Computed values

Gd,Ga-codoped t-Hf0.5Zr0.5O2 (P42/nmc) with 6.25% Gd and 6.25% Ga on the cation sublattice and 3.12% of O sites vacant for charge compensation, 0 GPa, Hf14Zr14Gd2Ga2O62 quasirandom supercell, single configuration; HSE06 on r2SCAN+rVV10 geometries (remark: not checked against measurements; 4f levels left out); highest occupied level relative to that of the polar Pca2_1 phase, aligned at the anions: -0.10 eV; lowest unoccupied level relative to that of the polar Pca21 phase, aligned at the anions: 0.20 eV
Hf0.5Zr0.5O2:Al,Y (antipolar Pbca, Al = 3.12% of cations, Y = 3.12% of cations, compensating V_O = 1.56% of O sites), 0 GPa, Hf15Zr15AlYO63 quasirandom supercell, single configuration; HSE06 on r2SCAN+rVV10 geometries (remark: not checked against measurements); highest occupied level relative to that of the polar Pca2_1 phase, aligned at the anions: -0.12 eV; lowest unoccupied level relative to that of the polar Pca21 phase, aligned at the anions: 0.02 eV
antipolar orthorhombic Pbca Hf0.5Zr0.5O2 with a lutetium cation fraction of 18.8% and a compensating oxygen-vacancy concentration of 4.69% of O sites, 0 GPa, Hf13Zr13Lu6O61 quasirandom supercell, single configuration; HSE06 on r2SCAN+rVV10 geometries (remark: not checked against measurements; the polar phase is strongly distorted; a more distorted form of the stress-free antipolar phase is lower); highest occupied level relative to that of the polar Pca2_1 phase, aligned at the anions: -0.08 eV; lowest unoccupied level relative to that of the polar Pca21 phase, aligned at the anions: 0.52 eV
tetragonal (P42/nmc) HfO2 with Lu on 18.8% of the cation sites and compensating vacancies on 4.69% of the O sites, stress-free, one quasi-random Hf26Lu6O61 cell; HSE06 on r2SCAN+rVV10 geometries (remark: not checked against measurements; the polar phase is strongly distorted; a more distorted form of the stress-free polar phase is lower; the tetragonal cell is distorted, and is tetragonal only on average; nearer to cubic than to tetragonal); highest occupied level relative to that of the polar Pca2_1 phase, aligned at the anions: 0.04 eV; lowest unoccupied level relative to that of the polar Pca21 phase, aligned at the anions: 0.26 eV
antipolar orthorhombic (Pbca) ZrO2 with Co on 3.12% of the cation sites and compensating vacancies on 1.56% of the O sites, stress-free, one quasi-random Zr31CoO63 cell; HSE06 on r2SCAN+rVV10 geometries (remark: not checked against measurements); highest occupied level relative to that of the polar Pca2_1 phase, aligned at the anions: -0.05 eV; lowest unoccupied level relative to that of the polar Pca21 phase, aligned at the anions: -0.03 eV
tetragonal (P42/nmc) HfO2 with La on 12.5% of the cation sites and W on 6.25% of the cation sites, stress-free, one quasi-random Hf26La4W2O64 cell; HSE06 on r2SCAN+rVV10 geometries (remark: not checked against measurements; the tetragonal cell is distorted, and is tetragonal only on average); highest occupied level relative to that of the polar Pca2_1 phase, aligned at the anions: -0.04 eV; lowest unoccupied level relative to that of the polar Pca21 phase, aligned at the anions: 0.58 eV
monoclinic (P21/c) Hf0.5Zr0.5O2 with Ca on 9.38% of the cation sites and compensating vacancies on 4.69% of the O sites, stress-free, one quasi-random Zr15Hf14Ca3O61 cell; HSE06 on r2SCAN+rVV10 geometries (remark: not checked against measurements; a more distorted form of the stress-free polar phase is lower); highest occupied level relative to that of the polar Pca2_1 phase, aligned at the anions: -0.10 eV; lowest unoccupied level relative to that of the polar Pca21 phase, aligned at the anions: -0.11 eV
antipolar orthorhombic (Pbca) HfO2 with Gd on 6.25% of the cation sites, Si on 3.12% of the cation sites and compensating vacancies on 1.56% of the O sites, stress-free, one quasi-random Hf29Gd2SiO63 cell; HSE06 on r2SCAN+rVV10 geometries (remark: not checked against measurements; 4f levels left out); highest occupied level relative to that of the polar Pca2_1 phase, aligned at the anions: -0.12 eV; lowest unoccupied level relative to that of the polar Pca21 phase, aligned at the anions: 0.15 eV
monoclinic (P21/c) Hf0.5Zr0.5O2 with La on 12.5% of the cation sites and Ta on 12.5% of the cation sites, stress-free, one quasi-random Hf12Zr12La4Ta4O64 cell; HSE06 on r2SCAN+rVV10 geometries (remark: not checked against measurements; the polar phase is strongly distorted); highest occupied level relative to that of the polar Pca2_1 phase, aligned at the anions: 0.15 eV; lowest unoccupied level relative to that of the polar Pca21 phase, aligned at the anions: -0.28 eV
Te-doped monoclinic Hf0.5Zr0.5O2 (P21/c) with 3.12% of cation sites substituted, 0 GPa, Zr16Hf15TeO64 quasirandom supercell, single configuration; HSE06 on r2SCAN+rVV10 geometries (remark: not checked against measurements); highest occupied level relative to that of the polar Pca2_1 phase, aligned at the anions: -0.08 eV; lowest unoccupied level relative to that of the polar Pca21 phase, aligned at the anions: -0.19 eV
vacancy-compensated Pb-doped Hf0.5Zr0.5O2 (monoclinic, P21/c) with 9.38% Pb on cation sites and 4.69% vacancies on O sites, 0 GPa, Zr15Hf14Pb3O61 quasirandom supercell, single configuration; HSE06 on r2SCAN+rVV10 geometries (remark: not checked against measurements); highest occupied level relative to that of the polar Pca2_1 phase, aligned at the anions: 0.21 eV; lowest unoccupied level relative to that of the polar Pca21 phase, aligned at the anions: 0.20 eV
tetragonal (P42/nmc) ZrO2:Nd with Nd at a cation-site fraction of 12.5% and compensating V_O at an O-site fraction of 3.12%, 0 GPa, Zr28Nd4O62 quasirandom supercell, single configuration; HSE06 on r2SCAN+rVV10 geometries (remark: not checked against measurements; the polar phase is strongly distorted; 4f levels left out); highest occupied level relative to that of the polar Pca2_1 phase, aligned at the anions: -0.10 eV; lowest unoccupied level relative to that of the polar Pca21 phase, aligned at the anions: 0.18 eV